First-principles data

We ran PBEsol on monoclinic Ge1 Mg2 N4 Si1 [Pc] (+1.5% biaxial strain in (010), no Poisson relaxation) (remark: doubtful) and found that its E(ε) − E(0) is 5.931 meV/atom.
We ran PET-OMat-S (machine-learned potential) on monoclinic ordered Ga0.4Al0.6Sb [Cm] ((001) plane strained biaxially by -1.5%) and found that its E(ε) − E(0) is 3.893 meV/atom and its ⟨σ∥⟩ (tension positive) is -1.392 GPa.